Rh7Nb (space group Fm-3m), neutral Nb-on-Rh antisite (Nb_Rh) (next to 12 Rh), 32-atom simulation cell by r2SCAN -> electronic DOS in a window of about ±0.4 eV centered on the Fermi energy 0.977 states/eV per atom
CuAuNi2(100) surface (space group I-4m2), 7.3 Å thick layer by PBEsol -> computed E_gap 0.00 eV
Ta2Si (space group I4/mcm), Ir substituting for Si, 1 in 8 by HSE06 -> substitution energy E_sub 0.21 eV
BiAg3Rb2CsSb (space group R3m) by HSE06 -> compression modulus 16 GPa
Al2GaN3(010) surface (space group Cc), 14.1 Å thick layer by r2SCAN -> surface energy 2.29 J m-2
Nb6Ta (space group I4/mmm) by SevenNet-0 (machine-learned potential) -> elastic tensor component C44 0.43 GPa, Poisson's ratio (Voigt–Reuss–Hill average) 0.483, polycrystalline longitudinal sound velocity 4.413 km s⁻¹, speed of sound (shear waves, polycrystal) 0.791 km s⁻¹, θ_D from the mean sound velocity 102.2 K
Po2Bi2Se (space group R-3m), neutral Po-on-Se antisite (Po_Se), 35-atom supercell, elemental reference states by LDA (remark: doubtful: it includes the strain energy of another functional's geometry) -> ΔE_f 0.71 eV
SrN6 (space group Fddd) by HSE06 -> computed minimum vertical band gap 5.007 eV
SrTeF6(100) surface (space group C2/m), 4.5 Å thick layer by PBEsol -> mean nearest-neighbour (NN) spacing 2.114 angstrom, slab thickness between the outermost nuclei 4.007 angstrom, closest atom–atom distance 2.004 angstrom
Ti2Se5S (space group Pm) by HSE06+D3 -> computed E_gap 0.55 eV
MoZn3 (space group Pm-3m), neutral C interstitial, 32-atom cell, Zn-rich by SOGGA11 -> ΔE_f 0.76 eV
Ta8Ni (space group I4/mmm), (110) surface, 20.2 Å film by optB88-vdW -> work function φ 4.53 eV